First-principles data

| Crystal | System | Method | Remark | Result |
|---|---|---|---|---|
| amorphous HfO2 with 6.7 F per nm² | reaction HfCl4 → HfCl4* (between the inhibitors) at a full inhibitor layer of aniline (bound by aniline → aniline*; 3.3 per nm²), less one molecule per cell,, 1.19 nm² cell | HSE06-D3(BJ)//r²SCAN+rVV10 | not checked against measurements; a lower path may exist; one patch of a glass that a learned potential made; the slab has a lower form; the top may be a constrained point on the way into the layer | transition-state energy relative to the separated reactants -1.06 eV; ΔE‡ (from the adsorbed state) 0.59 eV |
| bare tungsten(110) | reaction [C4H9S]* + HfCl4 → Cl* + [C4H9S]HfCl3* at a full inhibitor layer of butanethiol (bound by BuSH → C4H9S* + ½ H2; 6.1 per nm²), less one molecule per cell,, 1.48 nm² of surface per supercell | optB88-vdW//r²SCAN+rVV10 | not checked against measurements; the reference layer relaxed to a lower form; the top may be a constrained point on the way into the layer | transition-state energy relative to the separated reactants 0.01 eV |